Computed values

[PET-OMat-S (machine-learned potential)] Ti6CuAl5 (Cmmm), neutral Ti vacancy (next to 6 Al, 2 Cu and 4 Ti), 36-atom cell, from the pure elements: formation energy = 1.99 eV
[r2SCAN] rhombohedral BaAuZnIn(11-20) slab (R3m), 4.5 Å slab: work function = 3.32 eV
[PBEsol] cubic Mn6FeGaN2 (Fm-3m), O_N, substituted fraction x = 1/8: substitution energy = -0.11 eV
[HSE06] orthorhombic CoNiSnSb (Pmma): bulk modulus = 136 GPa
[PBEsol] tetragonal CaCo2BP(100) slab (I4mm), 7.2 Å slab: surface energy = 2.02 J/m²
[v2-sregTM] hexagonal TaW4N5 (P-6m2), Vac_Ta[0], supercell size: 40 atoms: density of states within about 0.4 eV of the Fermi level = 0.422 states/eV per atom
[r2SCAN] tetragonal TiMoAl4 (I-4m2), substitutional vanadium on the Mo site, substituted fraction x = 1/4: lattice constant a = 3.899 Å, lattice constant c = 24.03 Å, mean distance from the doped site to its 12 nearest neighbours = 2.775 Å, change in volume per atom = -0.366 %
[PBEsol] rhombohedral Mo2PtAl9 (R3): density of states within about 0.4 eV of the Fermi level = 0.402 states/eV per atom